Simulation summary

Sn2Ge7Si3 (#8) by DFT (PBEsol) → Voigt–Reuss–Hill shear modulus 40.03 GPa, Young's modulus (Voigt–Reuss–Hill average) 99.81 GPa, Poisson's ratio from the Hill-averaged bulk and shear moduli 0.246, empirically estimated Vickers hardness 6.045 GPa
AlIn5Sb6 (#157) by DFT (PBEsol) → Voigt–Reuss–Hill shear modulus 21.04 GPa, Young's modulus (Voigt–Reuss–Hill average) 54.35 GPa, maximum zone-centre phonon frequency ω_max of the modelled cell 292.8 cm^-1, alloy formation enthalpy from the P63mc parent compounds InSb and AlSb 1.841 meV/atom, Poisson's ratio from the Hill-averaged bulk and shear moduli 0.292, empirically estimated Vickers hardness 3.177 GPa
Mg2ScCu (#139) by PET-OMat-S (machine-learned potential) → Voigt–Reuss–Hill shear modulus 26.50 GPa, Young's modulus (Voigt–Reuss–Hill average) 68.24 GPa, C11 84.84 GPa, C12 36.92 GPa, C13 43.68 GPa, C33 65.13 GPa
ScCuSSe (#12) by PET-OMat-S (machine-learned potential) → Voigt–Reuss–Hill shear modulus 33.16 GPa, Young's modulus (Voigt–Reuss–Hill average) 84.89 GPa, Poisson's ratio from the Hill-averaged bulk and shear moduli 0.280, polycrystalline P-wave velocity 4.852 km/s, transverse sound velocity v_t of the polycrystalline aggregate 2.682 km/s, Debye temperature from elastic wave velocities 329.0 K
Cs2BiF6 (#225) by SevenNet-0 (machine-learned potential) → Voigt–Reuss–Hill shear modulus 3.40 GPa, Young's modulus (Voigt–Reuss–Hill average) 9.04 GPa, C11 13.12 GPa, C12 6.69 GPa, C44 3.53 GPa, Poisson's ratio from the Hill-averaged bulk and shear moduli 0.330
Ca2AuO2Cl (#166) by DFT (r2SCAN) → Voigt–Reuss–Hill shear modulus 22.82 GPa, Young's modulus (Voigt–Reuss–Hill average) 61.42 GPa, C11 104.2 GPa, C12 53.91 GPa, C13 40.57 GPa, C33 118.6 GPa
KLiSe (P4/nmm) by DFT (r2SCAN) → Voigt–Reuss–Hill shear modulus 16.39 GPa, Young's modulus (Voigt–Reuss–Hill average) 40.86 GPa, C11 54.01 GPa, C12 10.64 GPa, C13 17.83 GPa, C33 41.52 GPa
Hf4SbAs (Cmcm) by PET-MAD-S 1.6 (machine-learned potential) → Voigt–Reuss–Hill shear modulus 41.71 GPa, Young's modulus (Voigt–Reuss–Hill average) 112.4 GPa, maximum zone-centre phonon frequency ω_max of the modelled cell 219.1 cm^-1, alloy formation enthalpy from the I4/mmm parent compounds Hf2As and Hf2Sb 30.61 meV/atom, Poisson's ratio from the Hill-averaged bulk and shear moduli 0.347, polycrystalline P-wave velocity 3.798 km/s